Simulation summary

[rev-vdW-DF2] H-terminated Si(001)-(2×1), band of the scissor of SiH2 bonded to two Si (2 modes per cell) at the reacting site before the step H* + H* → H2(g) (with one atom from each of two neighbouring top atoms that aren't dimerised (SiH-H and SiH-H); each site atom also has an outer H), 2.4 nm² cell: harmonic freq. (intensity-weighted avg.) = 881 cm⁻¹
[PBEsol] OH-terminated α-cristobalite SiO2(101) with 4.9 single Si-OH groups per nm², band of the rock of NH2 bonded to Hf and N (mixed with the twist of NH2 bonded to Hf and N; one mode per cell) at the reacting site after the step O-HfCl3* + N2H4 → O-HfCl2(NHNH2)* + HCl (earlier: HfCl4 binds at O-H and loses Cl as HCl), 1.6 nm² cell (remark: such values missed their lab check in r2SCAN+rVV10; the product may have lower forms): harmonic wavenumber = 576 cm⁻¹